DFT results

Formula  Space group  System  Functional  Remark  E − E(P$\bar{6}$m2 order, 100% unlike pairs) [meV/atom]
Mg$_4$As$_2$S  P3m1, No. 156  ordered, space group P3m1, 25% unlike pairs  r2SCAN  doubtful: it includes the strain energy of another functional's geometry  121.0